[r²SCAN] polar orthorhombic (Pca21) Hf0.5Zr0.5O2, (011) film at -2% biaxial strain, one quasi-random Hf16Zr16O64 cell, uniform polarization reversal with the polar and spacer layers swapping roles (remark: not checked against measurements): ferroelectric switching barrier = 52.3 meV per formula unit, spontaneous polarization Ps (half the switched charge along c) = 56.0 μC cm⁻²
[r²SCAN] magnesium- and molybdenum-codoped wurtzite AlN, with 37.5% and 12.5% of cation sites occupied, respectively, zero stress, one Al24Mg18Mo6N48 SQS supercell, coherent switching path through the planar layered-hexagonal structure (remark: not checked against measurements; an electronic state is unsure; a structure has almost no gap, so the k-mesh may be too coarse; a structure wasn't relaxed in its final electronic state; sensitive to the k-mesh or electronic state): ferroelectric switching barrier = 42.8 meV per formula unit, energy of the switched state relative to the initial state, with the dopant sites unchanged = 22.8 meV per formula unit
[r2SCAN+rVV10] Sr/Mo co-substituted Pca2₁ HfO2 (Sr on 6.25% of cation sites, Mo on 6.25% of cation sites), 0 GPa, one Hf28Sr2Mo2O64 quasirandom supercell, spatially uniform +P to −P switching, cross-plane oxygen motion through Pbcm (remark: not checked against measurements): ferroelectric switching barrier = 137.5 meV per formula unit, energy of the switched state relative to the initial state, with the dopant sites unchanged = 3.8 meV per formula unit, spontaneous polarization Ps (half the switched charge along c) = 68.6 μC cm⁻²
[r2SCAN+rVV10] Ca/Nb co-substituted Pca2₁ ZrO2 (Ca on 6.25% of cation sites, Nb on 12.5% of cation sites), stress-free cell, one SQS of composition Zr26Nb4Ca2O64, uniform +P to -P reversal, polar ↔ spacer layers (remark: not checked against measurements): ferroelectric switching barrier = 37.8 meV per formula unit, energy of the switched state relative to the initial state, with the dopant sites unchanged = 4.9 meV per formula unit, spontaneous polarization Ps (half the switched charge along c) = 52.3 μC cm⁻²
[r²SCAN] polar orthorhombic (Pca21) ZrO2 with La on 9.38% of the cation sites and V on 9.38% of the cation sites, stress-free, one quasi-random Zr26La3V3O64 cell, lowest unconstrained path found for polarization reversal in 32 formula units (remark: not checked against measurements; the polar phase is strongly distorted): ferroelectric switching barrier = 22.3 meV per formula unit
[r²SCAN] Hf0.5Zr0.5O2 (polar orthorhombic Pca2₁) doped with Ba on 3.12% of the cation sublattice and charge-balanced by vacancies on 1.56% of O sites, biaxially strained (+2%) (001) film, single Zr16Hf15BaO63 SQS, coherent polarization reversal by exchange of the polar and nonpolar spacer layers (remark: not checked against measurements): ferroelectric switching barrier = 16.1 meV per formula unit, energy of the switched state relative to the initial state, with the dopant sites unchanged = 14.7 meV per formula unit, spontaneous polarization Ps (half the switched charge along c) = 38.2 μC cm⁻²
[LDA] Hf0.5Zr0.5O2 (polar orthorhombic Pca2₁) doped with Cr on 12.5% of the cation sublattice and charge-balanced by vacancies on 3.12% of O sites, stress-free cell, one SQS of composition Hf14Zr14Cr4O62, uniform +P to -P reversal, polar ↔ spacer layers (remark: not checked against measurements): ferroelectric switching barrier = 21.2 meV per formula unit, energy of the switched state relative to the initial state, with the dopant sites unchanged = 0.7 meV per formula unit, spontaneous polarization Ps (half the switched charge along c) = 42.2 μC cm⁻²
[r²SCAN] Hf0.5Zr0.5O2 (polar orthorhombic Pca2₁) doped with Sc on 12.5% of the cation sublattice and charge-balanced by vacancies on 3.12% of O sites, (111) film, +2% biaxial strain, Hf14Zr14Sc4O62 SQS cell, homogeneous polarization switching via the tetragonal phase (remark: not checked against measurements; the polar phase is strongly distorted): ferroelectric switching barrier = 13.8 meV per formula unit, energy of the switched state relative to the initial state, with the dopant sites unchanged = 3.9 meV per formula unit, spontaneous polarization Ps (half the switched charge along c) = 33.0 μC cm⁻²
[LDA] Ca/Ta co-substituted Pca2₁ Hf0.5Zr0.5O2 (Ca on 6.25% of cation sites, Ta on 12.5% of cation sites), cell relaxed to zero stress, single Hf13Zr13Ta4Ca2O64 SQS, lowest-energy polarization inversion path found with no imposed uniformity, 32 f.u. (remark: not checked against measurements): ferroelectric switching barrier = 32.9 meV per formula unit
[r2SCAN+rVV10] Hf0.75Zr0.25O2 (polar orthorhombic Pca2₁) doped with Ba on 6.25% of the cation sublattice and charge-balanced by vacancies on 3.12% of O sites, cell relaxed to zero stress, single Hf23Zr7Ba2O62 SQS, lowest-energy polarization inversion path found with no imposed uniformity, 32 f.u. (remark: not checked against measurements): ferroelectric switching barrier = 22.3 meV per formula unit
[r2SCAN+rVV10] wurtzite GaN with Be on 25% of the cation sites and Zr on 25% of the cation sites, stress-free, one quasi-random Ga24Be12Zr12N48 cell, uniform polarization reversal through the layered hexagonal structure (remark: not checked against measurements): ferroelectric switching barrier = 219.5 meV per formula unit, energy of the switched state relative to the initial state, with the dopant sites unchanged = 17.7 meV per formula unit, spontaneous polarization Ps (half the switched charge along c) = 107.4 μC cm⁻²
[r²SCAN] wurtzite AlN with Zn on 8.33% of the cation sites and Hf on 8.33% of the cation sites, (0001) film at +1% biaxial strain, one quasi-random Al40Zn4Hf4N48 cell, lowest unconstrained path found for polarization reversal in 48 formula units (remark: not checked against measurements): ferroelectric switching barrier = 75.2 meV per formula unit
[HSE06 on r2SCAN+rVV10 geometries] La/V co-substituted Pca2₁ HfO2 (La on 3.12% of cation sites, V on 3.12% of cation sites), cell relaxed to zero stress, single Hf30LaVO64 SQS, all units switched together via the tetragonal structure (remark: not checked against measurements; the tetragonal structure is distorted): ferroelectric switching barrier = 43.1 meV per formula unit
[HSE06 on r2SCAN+rVV10 geometries] polar orthorhombic (Pca21) HfO2 with S on 1.56% of the anion sites, zero stress, Hf32O63S supercell, homogeneous polarization switching via the tetragonal phase (remark: not checked against measurements; the tetragonal structure is no minimum here, so the path may pass by others): ferroelectric switching barrier = 92.9 meV per formula unit
[r²SCAN] zinc- and titanium-codoped wurtzite AlN, with 16.7% and 16.7% of cation sites occupied, respectively, -3% biaxially strained (0001) film, disorder represented by a single Al32Zn8Ti8N48 SQS, concerted polarization flip through the flat-layered hexagonal structure (remark: not checked against measurements): ferroelectric switching barrier = 564.0 meV per formula unit, energy of the switched state relative to the initial state, with the dopant sites unchanged = -1.9 meV per formula unit, spontaneous polarization Ps (half the switched charge along c) = 143.3 μC cm⁻²
[LDA] beryllium- and hafnium-codoped wurtzite AlN, with 12.5% and 12.5% of cation sites occupied, respectively, cell relaxed to zero stress, single Al36Be6Hf6N48 SQS, lowest-energy polarization inversion path found with no imposed uniformity, 48 f.u. (remark: not checked against measurements): ferroelectric switching barrier = 63.2 meV per formula unit